First-principles data

- NbS₂Br₂, I_Br defect in a sheet, 1 of 12 replaced: PBEsol substitution energy 0.45 eV
- Ti₄SnTe₈ (space group #166), Sb_Te defect (4-fold site), 1 of 16 replaced: r2SCAN+D3(BJ)-ATM (remark: doubtful) substitution energy 0.70 eV
- Ga7N2P2As3 (space group P1), O substituting for N (site 2 of 2), 1 in 4: r2SCAN+D3(BJ)-ATM (remark: doubtful) substitution energy -1.71 eV
- ordered Sc₀.₆Al₀.₄N (space group #166), C_N defect (site 3 of 3), 1 of 20 replaced: r²SCAN substitution energy 4.31 eV
- α-gadolinium sesquisulfide, As_S defect (site 3 of 3), 1 of 24 replaced: PBEsol substitution energy 2.79 eV
- Ca₅Ge₃ (space group #140), Pb_Ge defect (8-fold site), 1 of 12 replaced: AM05 (remark: doubtful: it includes the strain energy of another functional's geometry) substitution energy -0.05 eV
- ScZn₂ (space group #194), Cd_Zn defect (6-fold site), 1 of 24 replaced: HSE06 substitution energy 0.33 eV
- C15 NbCr2 (space group Fd-3m), In substituting for Nb, 1 in 8: rev-vdW-DF2 (remark: doubtful: it includes the strain energy of another functional's geometry) substitution energy 0.57 eV
- WMoAl2N4 (space group P3m1), B substituting for N (next to 4 Al), 1 in 16: PET-OMat-S+D3(BJ) (machine-learned potential) substitution energy 6.99 eV
- Ag₆Mo₂O₇F₃Cl (space group #156), N_O defect (site 2 of 3), 1 of 14 replaced: r²SCAN substitution energy 4.16 eV
- HfMoN (space group #129), Se_N defect, 1 of 8 replaced: BEEF-vdW (remark: doubtful: it includes the strain energy of another functional's geometry) substitution energy 4.59 eV
- Hf₄Co₇Ge₆ (space group #229), W_Hf defect, 1 of 8 replaced: PBEsol substitution energy 2.78 eV
- Ag₃PSe₄ (space group #31), Ge_Se defect (site 1 of 3), 1 of 16 replaced: r²SCAN substitution energy 1.43 eV
- thortveitite-type indium disilicate, Co_In defect, 1 of 6 replaced: PBEsol substitution energy 3.17 eV
- HfNb₂P (space group #63), Zr_Hf defect, 1 of 6 replaced: vdW-DF2 (remark: doubtful: it includes the strain energy of another functional's geometry) substitution energy -0.13 eV
- ordered Ga₀.₈Al₀.₂As (space group #119), Te_As defect (site 1 of 3), 1 of 15 replaced: PET-OMat-S+D3(BJ) (machine-learned potential) substitution energy 0.52 eV
- CoCu₇ (space group #10), Au_Cu defect (site 4 of 5), 1 of 28 replaced: PBEsol substitution energy 0.08 eV
- Ti₄MoRu₃ (space group #123), Nb_Ti defect (next to 8 Ru), 1 of 16 replaced: MS-PBEl (remark: doubtful: it includes the strain energy of another functional's geometry) substitution energy 0.78 eV
- Sr₂MgAg (space group #123), Sn_Mg defect, 1 of 8 replaced: PBEsol substitution energy -1.49 eV
- tetragonal PbTiO3 (space group P4mm), Se substituting for Ti, 1 in 8: PBEsol substitution energy 7.71 eV
- Bi₂InS₄I (space group #12), Sb_S defect (next to 1 Bi and 2 In), 1 of 24 replaced: PBEsol substitution energy 2.35 eV
- titania-II, Re_Ti defect, 1 of 8 replaced: LDA (remark: doubtful: it includes the strain energy of another functional's geometry) substitution energy 6.15 eV
- ordered GaSe₀.₂₅S₀.₇₅ (space group #12), In_Ga defect (site 4 of 4), 1 of 24 replaced: MACE-MPA-0+D3(BJ) (machine-learned potential) substitution energy 0.35 eV
- Sc₆RuP₂ (space group #157), Ti_Sc defect (11-fold site), 1 of 18 replaced: PBEsol substitution energy 0.55 eV
- K₂H₆CoP₂O₈ (space group #12), N_O defect (2-fold site), 1 of 16 replaced: HSE06 substitution energy 3.93 eV
- In₅AlN₅As (space group #156), Zn_Al defect, 1 of 4 replaced: r²SCAN (remark: doubtful) substitution energy 1.86 eV
- Cu2ZnGeTe4 (space group I-4), Ti substituting for Cu (site 2 of 2), 1 in 8: optPBE-vdW (remark: doubtful: it includes the strain energy of another functional's geometry) substitution energy -0.27 eV
- ordered K₀.₅Na₀.₅TaO₃ (space group #225), Cs_K defect, 1 of 4 replaced: AM05 (remark: doubtful: it includes the strain energy of another functional's geometry) substitution energy 1.52 eV
- Ti₄Zr₂C₅ (space group #12), Nb_Zr defect, 1 of 6 replaced: TM (remark: doubtful: it includes the strain energy of another functional's geometry) substitution energy 0.73 eV
- Ir2Pt (space group P-3m1), Pd substituting for Pt, 1 in 9: r²SCAN substitution energy 0.01 eV
- CaLaPt₄Sn₂ (space group #187), Cd_Sn defect, 1 of 8 replaced: PBEsol substitution energy 0.71 eV
- ordered In₀.₈₇₅Ga₀.₁₂₅As₀.₇₅Sb₀.₂₅ (space group #6), Hg_In defect (site 6 of 7), 1 of 14 replaced: r2SCAN+rVV10+SOC (remark: doubtful: it includes the strain energy of another functional's geometry) substitution energy 1.20 eV